DFT results

Formula	System	Method	Remark	Infrared intensity lost (per cell, as that of one line of the same height) [km/mol]
α-cristobalite SiO2(101) with 4.9 single silanols per nm²	loss peak (mostly the O-H stretch of weakly hydrogen-bonded OH bonded to Si; the lower in wavenumber of 2 such) in the infrared difference spectrum (after less before, reacting groups only, field normal to the surface, 20 cm-1 line width) of the step O-H* + HfI4 → O-HfI3* + HI, 1.6 nm² cell	r²SCAN+rVV10	not checked against measurements; the product may have lower forms	25